Relaxed structures from a DFT study of NiCp(NO) adsorbed on Al/Ni-terminated NiAl(110) precovered with 22.4 Ni per nm²

They can include metastable forms and reference structures, such as a clean host or a free molecule. Learned potentials proposed many of the starting structures, and made any amorphous part.

A slab (Al32C5H5NNi54O, net moment 2.9 μB), relaxed in rev-vdW-DF2 with the first 32 atoms held:
98
Lattice="9.9787 0 0 -3.3262 9.408 0 0 0 25" pbc="T T F"
Ni 0 0 6
Al 2.495 0 6
Ni 4.989 0 6
Al 7.484 0 6
Al -0.832 2.352 6
Ni 1.663 2.352 6
Al 4.158 2.352 6
Ni 6.652 2.352 6
Ni -1.663 4.704 6
Al 0.832 4.704 6
Ni 3.326 4.704 6
Al 5.821 4.704 6
Al -2.495 7.056 6
Ni 0 7.056 6
Al 2.495 7.056 6
Ni 4.989 7.056 6
Al 0.832 1.176 8.037
Ni 3.326 1.176 8.037
Al 5.821 1.176 8.037
Ni 8.316 1.176 8.037
Ni 0 3.528 8.037
Al 2.495 3.528 8.037
Ni 4.989 3.528 8.037
Al 7.484 3.528 8.037
Al -0.832 5.88 8.037
Ni 1.663 5.88 8.037
Al 4.158 5.88 8.037
Ni 6.653 5.88 8.037
Ni -1.663 8.232 8.037
Al 0.832 8.232 8.037
Ni 3.326 8.232 8.037
Al 5.821 8.232 8.037
Ni 6.662 2.347 9.984
Al 4.172 2.426 10.046
Ni 5.019 0.039 10.072
Al 7.545 0.026 10.067
Ni 1.665 2.35 10.067
Al 9.152 2.29 10.071
Al 0.782 4.708 10.075
Ni 3.275 4.75 10.056
Al 5.761 4.675 10.05
Ni 8.289 4.663 10.077
Al 7.495 7.005 10.06
Ni -0.004 7.054 10.117
Al 2.462 7.096 10.079
Ni 4.977 7.059 10.063
Ni -3.272 9.369 10.075
Al -0.785 9.403 10.065
Al 5.864 1.241 12.023
Ni 3.368 1.343 11.955
Ni -0.002 3.395 12.016
Al 7.438 3.455 12.019
Ni 6.523 5.795 11.973
Ni -1.562 8.115 12.003
Ni 3.433 8.316 12.006
Al 0.946 1.066 12.104
Al 2.398 3.626 12.078
Ni 1.496 5.941 12.07
Al 4.034 5.971 12.077
Al 5.932 8.164 12.096
Ni 8.39 1.143 12.263
Ni 4.933 3.587 12.256
Al -0.995 5.629 12.331
Al 0.961 8.451 12.268
Ni -0.055 7.105 13.803
Ni 2.545 0.149 13.925
Ni 6.637 2.345 14.005
Ni 3.062 4.951 13.973
Ni 7.406 6.927 13.964
Ni 2.448 7.174 14.012
Ni 6.344 0.036 14.108
Ni 4.534 1.393 14.063
Ni 8.727 3.318 14.065
Ni 6.901 4.652 14.086
Ni -3.047 9.145 14.085
Ni 0.585 2.011 14.181
Ni 2.701 2.671 14.166
Ni 0.813 4.551 14.174
Ni 5.105 5.966 14.158
Ni 4.837 8.14 14.156
Ni 8.442 1.033 14.737
Ni 4.826 3.657 14.744
Ni -1.166 5.456 15.22
Ni 1.055 8.758 15.254
Ni -1.246 7.963 15.701
Ni 1.001 6.393 15.901
N 0.329 4.657 15.975
O 0.403 3.845 16.886
C 0.972 9.083 17.187
H 4.877 0.594 17.311
C -0.479 9.021 17.344
H 2.209 0.495 17.418
C 1.498 7.755 17.495
H 2.547 7.554 17.71
C -0.836 7.686 17.699
C 0.4 6.899 17.808
H -1.783 7.377 18.144
H 0.466 5.957 18.351

A slab (Al32C5H5NNi54O, net moment 4.6 μB), relaxed in rev-vdW-DF2 with the first 32 atoms held:
98
Lattice="9.9787 0 0 -3.3262 9.408 0 0 0 25" pbc="T T F"
Ni 0 0 6
Al 2.495 0 6
Ni 4.989 0 6
Al 7.484 0 6
Al -0.832 2.352 6
Ni 1.663 2.352 6
Al 4.158 2.352 6
Ni 6.652 2.352 6
Ni -1.663 4.704 6
Al 0.832 4.704 6
Ni 3.326 4.704 6
Al 5.821 4.704 6
Al -2.495 7.056 6
Ni 0 7.056 6
Al 2.495 7.056 6
Ni 4.989 7.056 6
Al 0.832 1.176 8.037
Ni 3.326 1.176 8.037
Al 5.821 1.176 8.037
Ni 8.316 1.176 8.037
Ni 0 3.528 8.037
Al 2.495 3.528 8.037
Ni 4.989 3.528 8.037
Al 7.484 3.528 8.037
Al -0.832 5.88 8.037
Ni 1.663 5.88 8.037
Al 4.158 5.88 8.037
Ni 6.653 5.88 8.037
Ni -1.663 8.232 8.037
Al 0.832 8.232 8.037
Ni 3.326 8.232 8.037
Al 5.821 8.232 8.037
Ni 9.943 0.002 9.99
Al 4.164 2.389 10.03
Ni 6.643 2.365 10.039
Al 2.522 7.037 10.043
Al -0.866 9.323 10.038
Ni 1.656 9.393 10.033
Al 7.482 0.035 10.091
Ni 1.655 2.325 10.052
Al 9.112 2.338 10.078
Ni -1.628 4.737 10.075
Al 0.868 4.669 10.065
Ni 3.363 4.705 10.134
Al 5.825 4.74 10.084
Ni 0.04 7.014 10.083
Al -2.449 7.094 10.068
Ni 4.995 7.066 10.112
Ni 3.328 1.11 11.813
Al 0.803 1.119 11.996
Ni -0.043 3.489 12.015
Al 7.432 3.603 12.027
Ni 1.841 5.788 12.003
Ni 6.809 5.968 11.989
Ni 3.308 8.209 11.994
Al 5.782 1.159 12.05
Ni 4.93 3.572 12.072
Al 0.864 8.228 12.101
Al 5.798 8.297 12.056
Al -0.644 5.849 12.184
Ni 8.29 1.254 12.343
Al 2.395 3.33 12.268
Ni -1.652 8.136 12.361
Al 4.358 5.973 12.459
Ni 2.243 0.695 13.886
Ni 4.208 2.007 13.885
Ni 6.497 2.442 13.868
Ni 9.938 0.054 13.976
Ni 3.292 4.49 14.03
Ni 6.214 4.755 14.033
Ni 0.784 4.879 14.038
Ni 2.075 9.204 14.015
Ni 0.484 2.371 14.097
Ni 8.545 3.68 14.09
Ni 2.557 6.831 14.064
Ni 6.396 7.136 14.088
Ni 4.39 8.457 14.125
Ni 0.306 7.427 14.206
Ni -1.584 5.968 14.286
Ni 8.25 1.327 14.963
Ni 4.569 6.149 15.06
Ni -1.69 8.207 15.087
Ni 2.468 2.655 15.328
Ni 3.653 0.283 15.634
Ni 4.807 3.572 15.61
Ni 5.895 1.339 15.9
N 7.558 1.215 16.572
C 2.721 2.378 17.267
C 3.207 1.007 17.433
C 3.87 3.274 17.384
C 4.648 1.054 17.599
C 5.059 2.46 17.565
H 1.706 2.673 17.565
O 7.977 1.168 17.697
H 3.776 4.304 17.738
H 2.575 0.212 17.839
H 5.964 2.829 18.049
H 5.211 0.277 18.119

A slab (Al32C5H5NNi54O, net moment 5.4 μB), relaxed in rev-vdW-DF2 with the first 32 atoms held:
98
Lattice="9.9787 0 0 -3.3262 9.408 0 0 0 25" pbc="T T F"
Ni 0 0 6
Al 2.495 0 6
Ni 4.989 0 6
Al 7.484 0 6
Al -0.832 2.352 6
Ni 1.663 2.352 6
Al 4.158 2.352 6
Ni 6.652 2.352 6
Ni -1.663 4.704 6
Al 0.832 4.704 6
Ni 3.326 4.704 6
Al 5.821 4.704 6
Al -2.495 7.056 6
Ni 0 7.056 6
Al 2.495 7.056 6
Ni 4.989 7.056 6
Al 0.832 1.176 8.037
Ni 3.326 1.176 8.037
Al 5.821 1.176 8.037
Ni 8.316 1.176 8.037
Ni 0 3.528 8.037
Al 2.495 3.528 8.037
Ni 4.989 3.528 8.037
Al 7.484 3.528 8.037
Al -0.832 5.88 8.037
Ni 1.663 5.88 8.037
Al 4.158 5.88 8.037
Ni 6.653 5.88 8.037
Ni -1.663 8.232 8.037
Al 0.832 8.232 8.037
Ni 3.326 8.232 8.037
Al 5.821 8.232 8.037
Ni -0.002 0.006 9.998
Al 4.15 2.354 10.035
Ni 6.643 2.368 10.041
Al 5.811 4.713 10.024
Al -2.446 7.069 9.99
Al -0.825 9.345 9.992
Al 7.491 0.034 10.061
Ni 1.666 2.352 10.065
Al 9.13 2.352 10.074
Ni -1.625 4.726 10.076
Al 0.849 4.7 10.093
Ni 3.33 4.695 10.121
Al 2.493 7.028 10.118
Ni 4.984 7.062 10.056
Ni 1.659 9.351 10.092
Ni 0.033 7.008 10.269
Ni 3.346 1.026 11.863
Ni 6.773 5.916 11.862
Al 0.821 1.123 11.994
Al 5.774 1.217 12.047
Ni -0.02 3.549 12.032
Ni 4.945 3.574 11.994
Al 7.431 3.569 12.044
Ni -1.629 8.19 11.983
Ni 3.377 8.289 12.011
Al 5.869 8.254 12.007
Ni 1.694 5.763 12.12
Ni 8.297 1.216 12.165
Al 4.315 6.015 12.224
Al 2.424 3.285 12.307
Al 0.903 8.148 12.477
Al -0.834 5.862 12.726
Ni 3.553 4.577 13.826
Ni 4.283 2.07 13.926
Ni 6.15 4.715 13.941
Ni -3.137 9.276 13.934
Ni 2.297 0.841 13.979
Ni 6.529 2.449 14.004
Ni 6.728 6.934 14.002
Ni 2.82 6.962 14.036
Ni 6.24 0.126 14.084
Ni 0.42 2.213 14.079
Ni 8.543 3.639 14.098
Ni 4.776 8.208 14.134
Ni 0.947 4.5 14.168
Ni -1.199 7.955 14.312
Ni 8.34 1.172 14.614
Ni 0.826 9.078 14.679
Ni 0.653 6.738 14.79
Ni 2.459 2.866 15.132
Ni -1.634 5.698 15.146
Ni 4.786 6.133 15.31
Ni 4.772 3.684 15.655
N 0.705 5.271 15.864
Ni 2.528 5.258 15.95
O -0.369 5.102 16.557
C 4.956 5.976 17.29
C 5.423 4.59 17.378
H 6.474 4.309 17.463
H 5.607 6.835 17.483
C 3.535 5.968 17.63
C 4.3 3.754 17.668
C 3.127 4.613 17.831
H 2.978 6.856 17.925
H 4.347 2.725 18.026
H 2.209 4.295 18.326

A slab (Al32C5H5NNi54O, net moment 5.1 μB), relaxed in rev-vdW-DF2 with the first 32 atoms held:
98
Lattice="9.9787 0 0 -3.3262 9.408 0 0 0 25" pbc="T T F"
Ni 0 0 6
Al 2.495 0 6
Ni 4.989 0 6
Al 7.484 0 6
Al -0.832 2.352 6
Ni 1.663 2.352 6
Al 4.158 2.352 6
Ni 6.652 2.352 6
Ni -1.663 4.704 6
Al 0.832 4.704 6
Ni 3.326 4.704 6
Al 5.821 4.704 6
Al -2.495 7.056 6
Ni 0 7.056 6
Al 2.495 7.056 6
Ni 4.989 7.056 6
Al 0.832 1.176 8.037
Ni 3.326 1.176 8.037
Al 5.821 1.176 8.037
Ni 8.316 1.176 8.037
Ni 0 3.528 8.037
Al 2.495 3.528 8.037
Ni 4.989 3.528 8.037
Al 7.484 3.528 8.037
Al -0.832 5.88 8.037
Ni 1.663 5.88 8.037
Al 4.158 5.88 8.037
Ni 6.653 5.88 8.037
Ni -1.663 8.232 8.037
Al 0.832 8.232 8.037
Ni 3.326 8.232 8.037
Al 5.821 8.232 8.037
Al 4.182 2.349 9.982
Al -0.817 2.375 10.041
Ni 1.709 2.404 10.042
Al 0.845 4.72 10.048
Al 5.845 4.708 10.047
Al 7.468 7.052 10.008
Al -0.852 9.384 10.009
Ni 6.587 9.391 10.043
Al 7.46 0 10.139
Ni 6.677 2.328 10.097
Ni 3.322 4.683 10.092
Ni -1.626 4.751 10.137
Ni -0.031 7.034 10.131
Al 2.484 7.059 10.107
Ni 4.969 7.057 10.065
Ni 1.669 9.389 10.078
Ni 3.365 1.199 11.856
Ni 5.018 3.402 11.924
Al 0.948 1.185 11.96
Ni 0.08 3.554 11.991
Ni 1.589 5.854 12.039
Ni 6.652 6.006 11.999
Ni -1.803 8.206 11.956
Al 7.448 3.629 12.125
Al 4.206 5.757 12.082
Al 5.629 8.261 12.115
Al 5.903 1.069 12.176
Ni 8.483 1.427 12.162
Al 0.669 8.276 12.159
Ni 3.068 7.902 12.398
Al 2.565 3.535 12.463
Al -0.867 5.893 12.56
Ni 7.499 0.03 13.828
Ni 0.059 0.067 13.795
Ni 4.151 2.11 13.872
Ni -0.813 9.389 13.926
Ni 1.033 2.266 14.035
Ni 6.607 2.428 14.029
Ni 5.207 6.816 14.036
Ni -1.146 3.541 14.096
Ni 4.797 4.345 14.102
Ni 0.925 4.644 14.094
Ni 2.948 5.741 14.123
Ni -2.38 7.337 14.145
Ni 6.993 5 14.155
Ni 0.898 7.103 14.214
Ni 1.712 9.36 14.16
Ni -0.914 5.75 14.992
Ni 3.217 7.778 15.11
Ni 8.743 1.527 15.171
Ni 2.748 3.459 15.203
Ni 5.58 8.55 15.651
Ni 3.463 1.047 15.769
Ni 1.022 0.858 16.027
N 9.253 0.593 16.698
C 2.652 3.134 17.198
C 3.848 2.321 17.384
H 4.865 2.71 17.366
H 2.634 4.216 17.387
C 1.513 2.28 17.534
O 8.847 0.797 17.839
C 3.457 1.012 17.797
H 0.528 2.671 17.785
C 2.011 0.984 17.891
H 4.122 0.234 18.169
H 1.448 0.216 18.422

A slab (Al32C5H5NNi54O, net moment 5.1 μB), relaxed in rev-vdW-DF2 with the first 32 atoms held:
98
Lattice="9.9787 0 0 -3.3262 9.408 0 0 0 25" pbc="T T F"
Ni 0 0 6
Al 2.495 0 6
Ni 4.989 0 6
Al 7.484 0 6
Al -0.832 2.352 6
Ni 1.663 2.352 6
Al 4.158 2.352 6
Ni 6.652 2.352 6
Ni -1.663 4.704 6
Al 0.832 4.704 6
Ni 3.326 4.704 6
Al 5.821 4.704 6
Al -2.495 7.056 6
Ni 0 7.056 6
Al 2.495 7.056 6
Ni 4.989 7.056 6
Al 0.832 1.176 8.037
Ni 3.326 1.176 8.037
Al 5.821 1.176 8.037
Ni 8.316 1.176 8.037
Ni 0 3.528 8.037
Al 2.495 3.528 8.037
Ni 4.989 3.528 8.037
Al 7.484 3.528 8.037
Al -0.832 5.88 8.037
Ni 1.663 5.88 8.037
Al 4.158 5.88 8.037
Ni 6.653 5.88 8.037
Ni -1.663 8.232 8.037
Al 0.832 8.232 8.037
Ni 3.326 8.232 8.037
Al 5.821 8.232 8.037
Ni 0.009 0.001 10.037
Ni 6.664 2.343 10.018
Al 4.157 2.389 10.006
Al 5.782 4.683 10.016
Al -2.487 7.059 10.031
Al 2.489 7.062 10.042
Al -0.834 9.403 10.046
Al 7.492 0.004 10.064
Al 9.147 2.339 10.07
Ni 1.675 2.399 10.076
Ni -1.654 4.714 10.064
Al 0.836 4.717 10.092
Ni 4.957 7.019 10.072
Ni 0.001 7.076 10.123
Ni 1.636 9.383 10.085
Ni 3.31 4.715 10.201
Ni 3.306 1.295 11.889
Ni 6.555 5.851 11.894
Al 0.866 1.21 12.047
Al 5.813 1.2 12.004
Ni 0.016 3.498 12.035
Ni 4.933 3.535 12.005
Al 7.455 3.536 12.027
Ni 1.728 5.937 11.989
Ni -1.677 8.239 12.033
Ni 3.314 8.205 12.002
Al 5.827 8.186 12.005
Ni 8.315 1.164 12.132
Al -0.956 5.868 12.171
Al 0.849 8.364 12.391
Al 4.132 5.868 12.566
Al 2.445 3.526 12.759
Ni 2.349 0.323 13.946
Ni 6.468 2.48 13.929
Ni 0.504 5.079 13.863
Ni -3.237 9.337 13.854
Ni 4.339 1.53 14.007
Ni 6.609 4.801 14.048
Ni 7.024 7.054 13.991
Ni -0.546 7.321 14.04
Ni 6.206 0.117 14.081
Ni 8.6 3.538 14.116
Ni 2.361 7.172 14.102
Ni 4.721 8.179 14.079
Ni 0.539 2.237 14.277
Ni 4.502 3.814 14.339
Ni 8.289 1.183 14.573
Ni 2.612 5 14.837
Ni 4.764 6.068 14.845
Ni 0.918 8.815 15.05
Ni 2.638 2.612 15.197
Ni -1.44 5.547 15.332
Ni 0.81 6.455 15.851
Ni 0.563 3.984 15.999
N 1.097 2.213 16.104
O 0.938 1.432 17.031
C -1.474 5.536 17.32
H 7.426 5.631 17.478
C -0.545 6.652 17.479
H -0.856 7.695 17.535
C -0.729 4.32 17.641
H 8.785 3.354 17.84
C 0.733 6.131 17.858
C 0.613 4.68 17.958
H 1.556 6.708 18.281
H 1.344 4.038 18.45

A slab (Al32Ni53, net moment 9.5 μB), relaxed in rev-vdW-DF2 with the first 32 atoms held:
85
Lattice="9.9787 0 0 -3.3262 9.408 0 0 0 25" pbc="T T F"
Ni 0 0 6
Al 2.495 0 6
Ni 4.989 0 6
Al 7.484 0 6
Al -0.832 2.352 6
Ni 1.663 2.352 6
Al 4.158 2.352 6
Ni 6.652 2.352 6
Ni -1.663 4.704 6
Al 0.832 4.704 6
Ni 3.326 4.704 6
Al 5.821 4.704 6
Al -2.495 7.056 6
Ni 0 7.056 6
Al 2.495 7.056 6
Ni 4.989 7.056 6
Al 0.832 1.176 8.037
Ni 3.326 1.176 8.037
Al 5.821 1.176 8.037
Ni 8.316 1.176 8.037
Ni 0 3.528 8.037
Al 2.495 3.528 8.037
Ni 4.989 3.528 8.037
Al 7.484 3.528 8.037
Al -0.832 5.88 8.037
Ni 1.663 5.88 8.037
Al 4.158 5.88 8.037
Ni 6.653 5.88 8.037
Ni -1.663 8.232 8.037
Al 0.832 8.232 8.037
Ni 3.326 8.232 8.037
Al 5.821 8.232 8.037
Ni 9.954 0 10.037
Ni 1.668 2.352 10.03
Al 4.194 2.418 10.011
Ni 6.681 2.353 10.038
Al -0.865 9.34 10.017
Ni 1.664 9.406 10.027
Al 7.494 0.015 10.09
Al 9.138 2.337 10.091
Ni -1.645 4.716 10.1
Al 0.84 4.696 10.053
Ni 3.338 4.732 10.14
Al 5.81 4.698 10.061
Ni -0.006 7.021 10.128
Ni 4.968 7.042 10.103
Al -2.482 7.066 10.057
Al 2.492 7.056 10.053
Ni 3.341 1.175 11.759
Ni 6.656 5.89 11.945
Al 0.86 1.193 12.029
Al 5.809 1.164 12.039
Ni -0.004 3.549 12.013
Ni 1.684 5.858 11.992
Ni 3.319 8.212 12.015
Al 7.473 3.533 12.079
Ni 4.986 3.562 12.117
Ni -1.669 8.183 12.135
Al 5.806 8.229 12.074
Al 0.844 8.288 12.128
Al 2.474 3.438 12.161
Ni 8.319 1.174 12.257
Al -0.826 5.884 12.307
Al 4.177 5.87 12.363
Ni 2.427 0.45 13.847
Ni 0.11 0.03 13.936
Ni 4.247 1.929 13.864
Ni 6.582 2.298 13.98
Ni 2.206 9.217 14.022
Ni 0.928 2.529 14.075
Ni -1.246 3.591 14.122
Ni 6.592 4.7 14.073
Ni 0.711 5.021 14.069
Ni 2.57 6.817 14.057
Ni 6.583 7.094 14.086
Ni 4.508 8.388 14.137
Ni 2.95 4.347 14.229
Ni 0.316 7.487 14.24
Ni -1.432 5.914 14.617
Ni 4.658 5.958 14.711
Ni 8.487 1.335 14.792
Ni 4.897 3.613 15.279
Ni -1.647 8.204 15.277
Ni 2.76 2.276 15.548
Ni 3.805 0.134 15.62
